An O atom (bonded to 1 In, 1 Ga and 2 Zn at 1.85 to 2.28 Å) in underdense amorphous InGaZnO4 of density 5.53 g/cm³ (pristine, quenched model 1) was studied in LAK on r2SCAN geometries (remark: such values missed their lab check; a learned potential made the glass), where its C_Q(¹⁷O) equals 2.66 MHz.